Sb2Se3, sheet, two layers, turned 180°, Se over a deeper Se
functional: optB88-vdW
adhesion energy between the two layers: 0.365 J/m2

InGaSeTe, two-dimensional crystal, two layers, turned 180°, Se over Te
functional: SevenNet-0+D3(BJ) (machine-learned potential)
adhesion energy between the two layers: 0.221 J/m2

SnSSe, sheet, two layers, parallel, S over S
functional: optB86b-vdW
adhesion energy between the two layers: 0.330 J/m2

MoSSe, two-dimensional crystal, two layers, parallel, S over a hollow
functional: rev-vdW-DF2
adhesion energy between the two layers: 0.347 J/m2

SnS2, two-dimensional crystal, two layers, turned 180°, S over a deeper S
functional: PBE+D3(BJ)
adhesion energy between the two layers: 0.302 J/m2

InGaTe2, sheet, two layers, turned 180°, Te over In
functional: r2SCAN+D3(BJ)
adhesion energy between the two layers: 0.237 J/m2